Within DFT-HSE06, Ga4Sc2Ba6O15 (P2/c) is found to have a calculated band gap Eg of 5.14 eV.
Within the RPA on formation and cohesion (on r²SCAN's orbitals), MnSiB (P2_1/m) (remark: from α-Mn) is found to have a random-phase-approximation (RPA) formation energy of -0.256 eV per atom.
Within DFT-r2SCAN, the CuSc2Si2(20-1) surface (C2/m) is found to have a surface energy σ of 1.27 J m⁻².
the RhNb(101) surface (P4/mmm) was studied in DFT-r2SCAN, where its surface energy σ equals 2.38 J m⁻².